DFT results

1. monoclinic TiTa₅Ru₆ intermetallic in P2/m, #10: r2SCAN minimum first-shell distance around Ru 2.583 Å, distance from ruthenium to the furthest atom in its first coordination sphere 3.076 Å